Simulation summary

4H-SiC, vacancy–P complex (VC–PC), 4H polytype, charge +2, spin 1/2, on the quasi-cubic site of C and the quasi-cubic site of C, about C1 symmetry, nucleus: C with 4 Si at 1.87 to 1.89 Å, 4.96 Å from the atom with the most spin, mean of 2 alike by r2SCAN on HSE06 geometries (remark: in a test radical the isotropic part was over 25% off the all-electron value) => A_iso(¹³C) 21.9 MHz, b(¹³C) (where A∥ = a + 2b) 3.20 MHz